Crystal  Symmetry  System  Theory  Result
ordered GaSe₀.₇₅S₀.₂₅  C2/m, No. 12  isolated sheet, 1 layer  MACE-MPA-0+D3(BJ) (machine-learned potential)  cleavage energy 0.33 J/m²
ZrFeNiSi₂  I-4m2, No. 119  neutral Fe vacancy, 25-atom cell  r²SCAN-L  density of states within about 0.4 eV of the Fermi level 0.561 states/eV per atom